Calculated properties

Formula	Symmetry	System	Theory	Remark	Result
ZrNbCN	P4/mmm	-	PBE	-	density of electronic states g(E) within roughly 0.2 eV on either side of the Fermi level 0.358 states/eV per atom; average Fermi velocity 7.877 10⁵ m/s
tetragonal AuB2NaTe4	I422, No. 97	-	PET-OMat-S (machine-learned potential)	without LO-TO splitting	top zone-centre optical mode 592 cm⁻¹
SnSiC2	P-4m2	+0.8% biaxial strain in the (001) plane	PBE0	-	calculated minimum vertical band gap 3.516 eV
orthorhombic AsIn3P2	Imm2, No. 44	-	rSCAN	doubtful: it includes the strain energy of another functional's geometry	relative energy vs. Pmm2 ordering -1.257 meV atom⁻¹
orthorhombic IrPtW2	Pmm2, No. 25	-	PBEsol	without LO-TO splitting	top zone-centre optical mode 192 cm⁻¹
tetragonal ordered Mg0.625Cd0.375S	P-42m, No. 111	-	HSE06	-	calculated VBM–CBM gap 3.52 eV
tetragonal O5SnW	I4mm, No. 107	-	SCAN	-	calculated minimum vertical band gap 2.711 eV
MoSTe	P-3m1	+0.8% biaxial strain in the (0001) plane	SevenNet-l3i5+D3(BJ) (machine-learned potential)	-	strain energy 1.250 meV atom⁻¹; mean in-plane stress σ∥ (positive = tensile) 1.178 GPa